Computed values

## Sc5Sb [Cmmm]
MACE-MPA-0 (machine-learned potential) results
lowest optical phonon at the zone centre (negative if imaginary): 105.1 cm⁻¹